First-principles data

Crystal	Symmetry	Theory	Shear modulus [GPa]	Young's modulus [GPa]
Li$_7$AlNb$_2$O$_{10}$	P2/c, No. 13	r2SCAN	59	149
In$_3$GaSe$_4$S$_2$	I4$_1$/amd, No. 141	r2SCAN+rVV10	20	52
Ge(SO4)(SeO3)	P-3	r2SCAN+rVV10	32	76
ScTaN$_2$	P6$_3$/mmc, No. 194	r2SCAN	212	512